UTi6P in Pm-3 by r²SCAN → density 7.18 g/cm³, energy above competing phases 240 meV/atom, cohesive energy 4.86 eV/atom, states at Fermi level 1.00 per eV per atom
Cr5Ga2Si in I4/mcm, No. 140 by r²SCAN → formation energy -0.1 eV per atom